Computed values

| formula | theory | remark | computed band gap of the bottom layer [eV] | computed band gap of the top layer [eV] |
|---|---|---|---|---|
| CF on TiNBr | HSE06 with r2SCAN's spin-orbit shift | - | 1.60 | 4.91 |
| bilayer with AlOCl on top of WSi2N4 | HSE06 with r2SCAN's spin-orbit shift | - | 2.73 | 7.51 |
| bilayer with GaGeTe on top of MoSe2 | HSE06 with r2SCAN's spin-orbit shift | - | 1.79 | 1.58 |
| bilayer with HfNBr on top of InSe | HSE06 with r2SCAN's spin-orbit shift | - | 2.39 | 2.97 |
| ZrSe2 on MoTeS | HSE06 with r2SCAN's spin-orbit shift | - | 1.49 | 1.08 |
| bilayer with PtTeS on top of HfSe2 | HSE06 with r2SCAN's spin-orbit shift | - | 1.13 | 1.23 |
| bilayer with CdPSe3 on top of SnSe2 | HSE06 with r2SCAN's spin-orbit shift | - | 1.45 | 2.37 |
| bilayer with PbI2 on top of PtTe2 | HSE06 with r2SCAN's spin-orbit shift | - | 0.646 | 2.54 |
| bilayer with MoS2 on top of SnSe2 | HSE06 with r2SCAN's spin-orbit shift | - | 1.45 | 2.07 |
| bilayer with YOI on top of PtSeS | HSE06 with r2SCAN's spin-orbit shift | - | 2.11 | 4.44 |
| bilayer with SnS2 on top of antimonene | HSE06 with r2SCAN's spin-orbit shift | unreliable, as it has next to no gap | 1.47 | 2.46 |
| bilayer with CdPSe3 on top of MoTe2 | HSE06 with r2SCAN's spin-orbit shift | - | 1.37 | 2.37 |
| bilayer with GaS on top of WTeSe | HSE06 with r2SCAN's spin-orbit shift | - | 1.49 | 3.30 |
| bilayer with BiClTe on top of BiOI | HSE06 with r2SCAN's spin-orbit shift | - | 2.01 | 1.54 |
| Bi2Se3 on ZrNCl | HSE06 with r2SCAN's spin-orbit shift | - | 2.88 | 0.915 |
| bilayer with InSe on top of MoTe2 | HSE06 with r2SCAN's spin-orbit shift | - | 1.37 | 2.39 |
| bilayer with MoS2 on top of ZrSSe | HSE06 with r2SCAN's spin-orbit shift | - | 1.38 | 2.07 |
| bilayer with MoxW1−xTe2 (x = 0.75) on top of SnS2 | HSE06 with r2SCAN's spin-orbit shift | unreliable, as it has next to no gap | 2.46 | 1.33 |
| bilayer with ZrS3 on top of phosphorene | HSE06 with r2SCAN's spin-orbit shift | - | 1.55 | 2.01 |
| bilayer with InOCl on top of SnS | HSE06 with r2SCAN's spin-orbit shift | - | 2.13 | 4.25 |
| bilayer with PtTeS on top of MoO3 | HSE06 with r2SCAN's spin-orbit shift | unreliable, as it has next to no gap | 3.04 | 1.23 |
| bilayer with MgBr2 on top of PdSe2 | HSE06 with r2SCAN's spin-orbit shift | - | 2.25 | 5.90 |
| bilayer with GeSe on top of GaTe | HSE06 with r2SCAN's spin-orbit shift | - | 2.11 | 1.82 |
| bilayer with WSeTe on top of MoTeS | HSE06 with r2SCAN's spin-orbit shift | unreliable, as it has next to no gap | 1.49 | 1.49 |